Relaxed structures from a DFT study of interstitial Ar in GaAl7N8 (Cm)

They can include metastable forms and reference structures, such as a clean host or a free molecule. Learned potentials proposed many of the starting structures, and made any amorphous part.

A periodic cell (Al28ArGa4N32, charge -1, net moment 1 μB), relaxed in DD-RSH-CAM:
65
Lattice="-5.0094 -6.2314 -5.3961 5.0094 -6.2314 5.3961 -5.0098 -6.2314 5.3975" pbc="T T T"
Al -5.005 -7.747 -2.749
Al -7.472 -9.428 -1.842
N -4.368 -9.257 -1.815
Al -2.518 -9.282 -1.798
N -4.392 -6.252 -1.775
Al -2.498 -6.252 -1.8
Al -2.518 -3.222 -1.798
N -6.928 -9.391 -0.058
N -2.586 -12.483 0.043
N -1.885 -9.373 -0.01
Ga -5 -9.306 0.003
Al -4.977 -6.252 0.025
N -1.96 -6.252 0.004
N -1.885 -3.13 -0.01
N -6.547 -12.483 0.093
Al -4.595 -12.483 0.15
Ga -0.282 -12.483 0.235
N 0.631 -7.86 0.767
N 0.63 -4.643 0.768
Al -7.375 -10.961 0.889
Al -2.545 -10.871 0.943
N 0.736 -10.877 0.898
Al -2.455 -7.808 0.943
Al -2.455 -4.696 0.944
N 0.736 -1.626 0.898
N -4.399 -10.805 0.994
N -4.395 -7.736 1.013
Al 0.004 -10.988 2.647
Al 0.254 -7.962 2.578
N -1.636 -7.879 2.637
N -1.638 -4.626 2.639
Al 0.252 -4.541 2.578
Al -4.987 -14.081 2.728
N -1.906 -14.068 2.713
N -6.868 -14.011 2.723
N -6.868 -10.955 2.723
Al -4.987 -10.885 2.728
N -1.906 -10.899 2.713
Al -5.289 -7.815 2.705
N -4.362 -12.483 3.522
N 0.537 -6.252 3.478
N -4.416 -15.695 3.567
Al -2.47 -12.483 3.562
N 0.642 -9.479 3.581
N -4.416 -9.271 3.567
Al -2.462 -9.307 3.553
Al -1.321 -6.252 3.6
Al 2.557 -6.251 3.555
Ar -3.396 -6.256 3.69
Ga -5.025 -12.483 5.345
N -1.919 -9.343 5.338
Al -4.976 -15.658 5.355
N -1.879 -12.483 5.37
Ga 0.009 -9.429 5.399
Al -4.976 -9.308 5.355
Al -2.527 -14.076 6.174
Al -2.527 -10.89 6.174
Al 2.465 -7.864 6.34
Al -2.365 -7.773 6.285
N 0.615 -10.999 6.409
N 0.61 -7.93 6.389
N -2.169 -14.182 7.976
N -2.168 -10.784 7.976
Al -0.279 -10.92 8.101
N -0.613 -12.482 9.088

A periodic cell (Al28ArGa4N32, charge -2), relaxed in DD-RSH-CAM:
65
Lattice="-5.0094 -6.2314 -5.3961 5.0094 -6.2314 5.3961 -5.0098 -6.2314 5.3975" pbc="T T T"
Al -4.807 -7.934 -2.811
N -4.54 -6.221 -1.987
N -4.406 -9.45 -1.802
Al -2.556 -9.414 -1.776
Al -2.509 -6.216 -1.823
N -6.923 -12.45 0.002
Al -5.01 -12.449 0.049
N -1.997 -12.448 0.036
Ga -5.009 -9.398 0.027
N -6.927 -9.326 -0.047
N -1.914 -9.308 0.014
N -2.818 -6.198 -0.012
N -1.92 -3.12 0.015
Al -4.665 -6.215 0.184
Ga -0.305 -6.244 0.382
Al -7.568 -10.85 0.796
N 0.597 -10.842 0.776
N 0.593 -1.604 0.777
N 0.809 -7.893 0.945
Al -2.542 -7.75 0.949
Al -2.578 -4.651 0.948
N 0.772 -4.576 0.936
N -4.425 -10.972 1.044
Al -2.492 -10.877 0.965
N -4.434 -7.907 1.037
N -7.209 -14.152 2.593
N -7.208 -10.747 2.594
Al 0.205 -10.733 2.586
Al -0.05 -7.688 2.627
Al -0.044 -4.748 2.638
N -1.692 -14.081 2.658
Al -5.327 -13.999 2.746
Al -5.329 -10.904 2.744
N -1.686 -10.815 2.656
N -1.963 -4.631 2.742
Al -5 -7.828 2.767
N -1.972 -7.811 2.76
N -4.448 -15.455 3.601
Al -2.501 -15.507 3.578
Al -1.363 -12.45 3.601
N -4.453 -9.449 3.6
Al -2.506 -9.395 3.581
N 0.601 -9.217 3.597
Al 2.451 -9.25 3.618
N -4.396 -6.216 3.555
Al -2.506 -6.219 3.591
Al 2.479 -6.22 3.624
Ar -3.443 -12.433 3.746
N 0.588 -6.22 3.653
N -5.675 -12.453 3.758
Al -4.996 -15.489 5.387
Al -5.005 -9.416 5.384
N -1.935 -9.353 5.356
Ga -0.015 -9.265 5.42
Ga 4.957 -6.221 5.372
N -1.569 -12.452 5.505
Al -2.562 -7.818 6.192
Al -2.35 -13.998 6.32
Al -2.369 -10.914 6.319
N 0.555 -10.751 6.437
Al 2.512 -7.784 6.362
N 0.579 -7.695 6.44
N -1.867 -13.977 8.164
N -1.88 -10.922 8.162
Al -0.003 -10.84 8.166

A periodic cell (Al28ArGa4N32, charge +4), relaxed in DD-RSH-CAM with forces of up to 0.36 eV/Å left:
65
Lattice="-5.0094 -6.2314 -5.3961 5.0094 -6.2314 5.3961 -5.0098 -6.2314 5.3975" pbc="T T T"
Al -5.082 -7.751 -2.694
Al -2.588 -6.173 -1.887
N -4.461 -9.276 -1.79
Al -2.547 -9.273 -1.778
N -4.47 -6.177 -1.846
Ga -0.298 -6.586 -0.243
Al -0.231 -2.668 -0.227
N -6.956 -12.421 0.027
N -2.012 -12.405 0.021
Al -0.087 -9.351 0.049
N -7.028 -9.311 0.029
N -1.97 -9.254 0.006
Al -4.647 -6.166 -0.029
N -2.139 -6.163 0.014
N -1.993 -3.079 0.03
Al -5.06 -12.411 0.079
Ga -0.073 -12.361 0.054
Ga -5.087 -9.248 0.073
Al -7.564 -10.889 0.913
N -4.471 -10.858 0.926
Al -2.585 -10.811 0.857
N 0.571 -10.82 0.947
N -4.447 -7.686 0.947
Ar 0.757 -4.614 0.944
N 0.551 -1.531 0.932
Al -2.576 -7.786 0.982
N 0.483 -7.779 0.953
Al -2.578 -4.576 0.98
N -1.989 -10.795 2.614
N -6.967 -13.967 2.709
Al -5.085 -14.006 2.658
N -1.961 -13.993 2.676
N -6.971 -10.857 2.706
Al -5.096 -10.826 2.692
Al -0.094 -10.835 2.692
Al -5.087 -7.697 2.685
N -1.974 -7.734 2.742
Al -0.108 -7.718 2.737
N -2.015 -4.611 2.762
Al -0.246 -4.613 3.207
Al -2.621 -12.391 3.289
N -4.482 -12.414 3.536
N 0.565 -9.287 3.523
Al -2.603 -15.466 3.648
N -4.475 -9.277 3.582
Al -2.56 -9.304 3.615
Al 2.431 -9.348 3.615
N -4.444 -6.214 3.624
N 0.534 -6.183 3.646
Al 2.46 -6.167 3.62
N -4.471 -15.47 3.668
Al -2.579 -6.225 3.658
N -1.763 -12.042 4.905
Ga 0.013 -9.146 5.306
N -1.941 -9.261 5.414
N -1.906 -12.596 6.004
Al -2.556 -7.739 6.312
N 0.586 -7.685 6.337
Al 2.442 -7.721 6.302
Al -1.567 -10.761 6.403
N 0.437 -10.823 6.381
Al -2.681 -14.212 6.505
N -1.971 -14.018 8.214
N -1.862 -10.816 8.208
Al 0.04 -10.845 8.309

A periodic cell (Al28ArGa4N32), relaxed in HSE06:
65
Lattice="-5.0094 -6.2314 -5.3961 5.0094 -6.2314 5.3961 -5.0098 -6.2314 5.3975" pbc="T T T"
Al -4.993 -7.78 -2.672
N -4.368 -9.368 -1.869
Al -7.515 -9.368 -1.8
Al -2.474 -9.368 -1.82
N -4.414 -6.164 -1.837
Al -2.456 -6.186 -1.844
Ga -0.005 -12.446 0.012
N -6.976 -9.368 0.003
Ga -5.033 -9.368 -0.048
N -1.876 -9.368 -0.018
Ga -0.005 -6.29 0.011
N -1.945 -6.208 -0.045
N -1.606 -3.137 0.083
N -4.38 -10.976 0.776
Al -2.528 -10.957 0.78
N -4.379 -7.76 0.773
Al -2.527 -7.779 0.78
Al -7.459 -10.925 0.945
Al -2.433 -4.644 0.888
N 0.616 -10.873 0.993
N 0.616 -7.862 0.993
N 0.634 -4.771 0.976
N 0.634 -1.502 0.975
Al -4.722 -11.075 2.597
N -2.186 -11.071 2.591
N -6.618 -10.995 2.639
Al -4.716 -7.66 2.597
N -2.19 -7.666 2.592
Al -5 -14.073 2.699
N -1.876 -14.075 2.704
N -6.894 -14.023 2.723
Al -0.28 -10.958 2.666
Al -0.283 -7.778 2.665
N -1.875 -4.661 2.704
Al 0.016 -4.724 2.724
N -4.405 -15.599 3.612
N -4.362 -12.587 3.605
Al -2.512 -12.575 3.611
Al -6.325 -9.366 3.595
N -4.433 -9.368 3.577
Al -2.426 -9.37 3.574
N -0.584 -9.369 3.583
Ar 1.624 -9.354 3.575
N 0.595 -6.341 3.558
Al 2.556 -6.316 3.552
Al -2.512 -6.159 3.612
N -4.361 -6.148 3.607
Al -4.976 -15.599 5.421
N -1.886 -12.484 5.39
Al 0.017 -12.43 5.353
N -1.885 -6.251 5.39
Al 0.018 -6.307 5.353
N 3.064 -6.297 5.352
N -2.256 -9.367 5.543
Ga -0.274 -9.368 5.467
Al -4.705 -9.368 5.563
Al -2.447 -14.041 6.34
N 0.623 -10.898 6.292
Al 2.577 -7.862 6.284
N 0.623 -7.838 6.292
Al -2.525 -11 6.359
Al -2.525 -7.735 6.36
N -1.603 -13.967 8.032
N -1.884 -10.943 8.119
Al 0.01 -10.894 8.095

A periodic cell (Al28ArGa4N32), relaxed in DD-RSH-CAM:
65
Lattice="-5.0094 -6.2314 -5.3961 5.0094 -6.2314 5.3961 -5.0098 -6.2314 5.3975" pbc="T T T"
Al -4.994 -7.782 -2.674
N -4.368 -9.368 -1.87
Al -7.515 -9.368 -1.799
Al -2.475 -9.368 -1.82
N -4.416 -6.167 -1.835
Al -2.455 -6.188 -1.843
Ga -0.001 -12.448 0.011
N -6.974 -9.368 0.003
Ga -5.027 -9.369 -0.045
N -1.88 -9.368 -0.016
Ga -0.001 -6.287 0.01
N -1.944 -6.209 -0.045
N -1.607 -3.137 0.084
N -4.379 -10.981 0.78
Al -2.529 -10.959 0.784
N -4.377 -7.756 0.778
Al -2.528 -7.776 0.784
Al -7.458 -10.924 0.944
Al -2.433 -4.646 0.888
N 0.614 -10.871 0.992
N 0.615 -7.863 0.992
N 0.636 -4.765 0.978
N 0.636 -1.508 0.977
Al -4.729 -11.076 2.598
N -2.181 -11.072 2.591
N -6.62 -10.995 2.64
Al -4.723 -7.659 2.597
N -2.185 -7.665 2.593
Al -5 -14.073 2.699
N -1.876 -14.075 2.705
N -6.894 -14.024 2.722
Al -0.278 -10.957 2.667
Al -0.281 -7.779 2.665
N -1.876 -4.661 2.705
Al 0.016 -4.722 2.723
N -4.406 -15.599 3.612
N -4.36 -12.586 3.599
Al -2.512 -12.574 3.608
Al -6.327 -9.366 3.595
N -4.437 -9.368 3.576
Al -2.419 -9.369 3.573
N -0.582 -9.368 3.576
Ar 1.627 -9.355 3.577
N 0.593 -6.338 3.559
Al 2.557 -6.314 3.553
Al -2.512 -6.16 3.609
N -4.36 -6.148 3.601
Al -4.979 -15.599 5.422
N -1.889 -12.483 5.39
Al 0.016 -12.431 5.354
N -1.889 -6.251 5.39
Al 0.016 -6.305 5.353
N 3.065 -6.296 5.352
N -2.252 -9.367 5.541
Ga -0.271 -9.368 5.461
Al -4.71 -9.368 5.563
Al -2.447 -14.042 6.339
N 0.621 -10.901 6.292
Al 2.577 -7.86 6.284
N 0.621 -7.835 6.292
Al -2.526 -10.996 6.358
Al -2.526 -7.738 6.359
N -1.605 -13.967 8.034
N -1.884 -10.942 8.117
Al 0.01 -10.894 8.095

A periodic cell (Al28ArGa4N32, charge +3, atomic moments summing to 0.7 μB), relaxed in r2SCAN with forces of up to 0.22 eV/Å left:
65
Lattice="-5.0094 -6.2314 -5.3961 5.0094 -6.2314 5.3961 -5.0098 -6.2314 5.3975" pbc="T T T"
Al -5.029 -7.723 -2.516
Al -2.363 -3.078 -1.867
N -4.368 -9.309 -1.786
Al -2.487 -9.308 -1.73
Al -2.501 -6.157 -1.691
N -4.388 -6.147 -1.741
Al -4.991 -12.482 0.02
Ga 0.001 -12.408 0.018
N -6.923 -9.309 0.033
Ga -4.979 -9.31 0.044
Al 0.01 -9.309 0.043
Ga -0.001 -6.212 0.018
N -6.907 -12.438 0.055
N -1.911 -12.442 0.052
N -1.894 -9.31 0.059
N -1.912 -6.178 0.053
N -1.956 -3.078 0.071
Al -0.068 -3.079 0.384
N -4.373 -10.958 0.859
Al -2.487 -10.892 0.889
Al -7.5 -10.824 0.905
N 0.645 -10.838 0.935
N 0.645 -7.781 0.936
N -4.373 -7.661 0.858
Al -2.488 -7.728 0.889
Al -2.423 -4.718 1.047
N 0.56 -4.667 1.101
N 0.563 -1.492 1.097
Al -7.689 -13.575 1.228
Al -5.054 -11.006 2.57
Al -5.056 -7.612 2.569
N -6.906 -10.915 2.702
N -1.837 -10.902 2.692
Al 0.059 -10.866 2.713
Al 0.058 -7.755 2.714
N -1.839 -7.718 2.693
N -6.885 -13.955 2.809
Al -4.974 -13.992 2.769
N -1.89 -13.972 2.822
N -1.892 -4.647 2.82
Al -0.021 -4.665 2.884
N -4.422 -9.308 3.023
Al -2.558 -9.31 3.143
N -4.411 -15.542 3.65
N -4.375 -12.399 3.591
N 0.724 -9.311 3.555
N -4.374 -6.221 3.591
Al -2.513 -15.542 3.659
Al -2.493 -12.391 3.652
Al -2.492 -6.227 3.654
N 0.621 -6.243 3.654
Al 2.508 -6.231 3.704
N -3.961 -9.317 4.345
Al 0.016 -12.368 5.416
Ga 0.785 -9.31 5.43
N -1.901 -12.413 5.45
Ar -1.688 -9.311 5.632
Al -2.49 -14.027 6.301
N 0.688 -10.918 6.398
N 0.691 -7.701 6.398
Al 2.59 -7.669 6.445
Al -2.681 -11.276 6.625
N -1.898 -13.935 8.098
N -1.878 -10.894 8.205
Al 0.034 -10.859 8.166

A periodic cell (Al28ArGa4N32, charge +1, atomic moments summing to 0.8 μB), relaxed in r2SCAN with forces of up to 0.14 eV/Å left:
65
Lattice="-5.0094 -6.2314 -5.3961 5.0094 -6.2314 5.3961 -5.0098 -6.2314 5.3975" pbc="T T T"
Al -5.001 -7.725 -2.664
Al -7.475 -9.354 -1.813
N -4.364 -9.224 -1.775
N -4.409 -6.195 -1.757
Al -2.509 -6.196 -1.771
Al -2.514 -9.229 -1.746
Al -2.514 -3.158 -1.75
N -6.969 -9.348 -0.004
Ga -5.022 -9.286 0.03
N -1.892 -9.307 0.029
Al -4.985 -6.2 0.046
N -1.97 -6.196 0.032
Ga -0.027 -6.199 -0.014
N -1.894 -3.08 0.024
N -6.636 -12.431 0.121
N -2.235 -12.426 0.118
Al -4.748 -12.432 0.199
Ga -0.287 -12.446 0.16
N 0.627 -7.812 0.829
N 0.631 -4.589 0.817
Al -7.452 -10.916 0.929
N 0.613 -10.901 0.92
N 0.619 -1.508 0.923
N -4.378 -10.809 1.002
Al -2.528 -10.793 0.985
N -4.391 -7.708 1.004
Al -2.464 -7.748 0.971
Al -2.457 -4.64 0.966
Al 0.207 -7.903 2.624
Al 0.243 -4.49 2.62
N -6.895 -13.963 2.734
N -1.886 -13.993 2.74
N -6.892 -10.89 2.736
N -1.888 -10.851 2.744
Al 0.004 -10.902 2.729
Al -5.245 -7.851 2.658
N -1.682 -7.792 2.694
N -1.635 -4.563 2.669
Al -5.004 -14.011 2.754
Al -5 -10.856 2.755
N -4.426 -15.628 3.587
N -4.374 -12.434 3.561
Al -2.481 -12.424 3.607
N 0.641 -9.396 3.615
Al -2.473 -9.256 3.592
N -4.414 -9.245 3.594
Al -1.355 -6.188 3.628
N 0.539 -6.202 3.603
Al 2.493 -6.196 3.601
Ar -3.444 -6.022 3.735
Al -5.002 -15.595 5.385
N -1.882 -12.429 5.407
Al -5.003 -9.269 5.385
N -1.953 -9.28 5.394
Ga -0.009 -9.345 5.429
Al -2.528 -14.002 6.222
Al -2.529 -10.854 6.216
Al -2.441 -7.712 6.319
N 0.615 -10.925 6.407
N 0.633 -7.822 6.399
Al 2.479 -7.828 6.379
N -2.138 -14.079 8.052
N -2.163 -10.777 8.052
Al -0.276 -10.801 8.052
N -0.486 -12.469 8.966

A periodic cell (Al28ArGa4N32, charge -1, atomic moments summing to 0.6 μB), relaxed in r2SCAN with forces of up to 0.10 eV/Å left:
65
Lattice="-5.0094 -6.2314 -5.3961 5.0094 -6.2314 5.3961 -5.0098 -6.2314 5.3975" pbc="T T T"
Al -4.75 -7.923 -2.819
N -4.47 -6.212 -1.92
N -4.367 -9.439 -1.811
Al -2.516 -9.414 -1.797
Al -2.463 -6.212 -1.843
N -6.932 -9.304 -0.063
Al -4.977 -12.443 0.024
N -1.967 -12.442 0.007
Ga -5.004 -9.395 0.006
N -1.88 -9.322 -0.013
N -2.589 -6.212 0.044
N -1.881 -3.101 -0.012
Al -4.598 -6.211 0.144
Ga -0.298 -6.211 0.252
Al -7.535 -10.853 0.775
N 0.631 -10.837 0.76
N 0.63 -1.587 0.761
Al -2.455 -10.881 0.946
Al -2.54 -7.828 0.941
N 0.745 -7.819 0.9
Al -2.541 -4.596 0.94
N 0.745 -4.604 0.9
N -4.391 -10.963 1.018
N -4.399 -7.892 0.989
N -7.183 -14.139 2.58
N -1.635 -14.066 2.638
N -1.631 -10.817 2.636
N -7.184 -10.746 2.581
Al 0.262 -10.731 2.577
Al 0.005 -7.708 2.645
Al 0.005 -4.714 2.645
Al -5.289 -14.006 2.707
Al -5.29 -10.879 2.706
Al -4.986 -7.815 2.727
N -1.903 -7.79 2.711
N -1.903 -4.631 2.71
Al -2.462 -15.496 3.546
Al -2.462 -9.388 3.545
N -4.365 -6.211 3.516
N -4.41 -15.46 3.566
Al -1.324 -12.441 3.604
N -4.411 -9.426 3.567
N 0.642 -9.214 3.586
Al 2.493 -9.239 3.6
Al -2.474 -6.21 3.563
N 0.614 -6.211 3.621
Al 2.507 -6.211 3.598
N -5.628 -12.443 3.698
Ar -3.403 -12.433 3.705
N -1.924 -9.349 5.333
Al -4.975 -15.495 5.355
Al -4.976 -9.391 5.355
Ga 0.004 -9.259 5.403
N -1.878 -6.211 5.368
N -1.538 -12.442 5.496
Al -2.526 -7.801 6.172
Al -2.361 -13.966 6.286
Al -2.361 -10.919 6.287
Al 2.553 -7.771 6.342
N 0.61 -10.762 6.385
N 0.619 -7.691 6.415
N -1.856 -13.967 8.121
N -1.857 -10.918 8.12
Al 0.023 -10.84 8.123
Ga -0.023 -12.444 10.737
